formula; space group; case; theory; remark; result
LiAlS2 (lithium aluminum disulfide); R-3m; -; AM05; -; hole effective mass (harmonic mean over directions) 0.766 m₀
KCaScF6; P-6; -; HSE06; doubtful; hole effective mass (harmonic mean over directions) 5.941 m₀
GaPSiSe; P3m1; -; r2SCAN+rVV10; -; hole effective mass (harmonic mean over directions) 0.359 m₀
MgCN2; R-3m; at 12 GPa; PBEsol; -; hole effective mass (harmonic mean over directions) 1.072 m₀
ordered Mg0.4Cd0.6Se0.2S0.8; Cm; -; PBEsol; -; "hole effective mass (harmonic mean over directions) 0.433 m₀; Hill shear modulus 17.12 GPa; VRH Young's modulus 46.71 GPa; Γ-point frequency of the computational cell's topmost phonon branch 345.1 cm⁻¹; mixing energy relative to Mg2Cd3Se5 and Mg2Cd3S5 in the Cm structure 10.27 meV/atom; VRH Poisson's ratio 0.364"
La4InAgS8; F-43m; -; LDA; -; hole effective mass (harmonic mean over directions) 1.485 m₀
Ca4AsS2Cl; I4/mmm; -; PBEsol; -; "hole effective mass (harmonic mean over directions) 0.466 m₀; Hill shear modulus 34.70 GPa; VRH Young's modulus 84.88 GPa; elastic constant C11 124.1 GPa; elastic constant C12 19.31 GPa"
ordered Hf0.25Zr0.75O2; P1; -; BEEF-vdW; doubtful; hole effective mass (harmonic mean over directions) 2.658 m₀